With PET-OMAD-S (machine-learned potential), we obtain for the NiCu2Al (100) surface [I4/mmm, tetragonal] (3.5 Å film) an E_surf of 2.04 J m⁻².
Calculations on the IrBi2 (110) surface [C2/m, monoclinic] (7.8 Å film) with HSE (remark: doubtful: it includes the strain energy of another functional's geometry) yield an E_surf of 0.89 J m⁻².